With PBEsol, we obtain for AlB2-type NbB2 (P6/mmm) a mean density of states in a window of roughly ±0.4 eV centred on EF of 0.329 states/eV per atom.
With PBE, we obtain for Pt substituting for Ag (next to 1 Ag, 7 Cu and 4 Sn) in AuAg3Cu8Sn4 (Cm) (1 in 6) an energy of substitution of -0.88 eV.